DFT results

| compound | theory | relative energy vs. the P6322 polymorph [meV per atom] |
|---|---|---|
| high quartz (silicon dioxide) | BKS (force field) | -71.81 |